Simulation summary

r2SCAN+rVV10 run on amorphous SiO2 with 2.1 OSiMe3 and 2.1 OH per nm², band of the antisymmetric Si-O stretch of OH bonded to Si (one mode per cell), 1.5 nm² cell (remark: one small patch, and a learned potential made the glass) finished: mean length of the stretching bonds = 1.601 Å, Cartesian force constant between the bond's two atoms (along the bond) = 30.4 eV/Å², share of the named motion in the band = 76 %